Compound	Case	Method	Remark	Binding energy Eb of the molybdenum 3d5/2 level with respect to the Fermi energy after calibration to one experimental line [eV]	ΔBE(Mo 3d5/2) vs. the substrate peak [eV]
pristine Mo(110)	surface Mo atom (bonded to 10 Mo, and to C of the adsorbate; level with the adsorbate-free surface's top heavy atom; one of 2 alike) beside the adsorbed product of the step InMe3 → InMe2* + Me*, surface concentration Γ = 0.89 nm⁻²	RPBE ΔSCF on r2SCAN+rVV10 geometries	its lab check passed, but had no case like this; the product may have lower forms	227.72	-0.18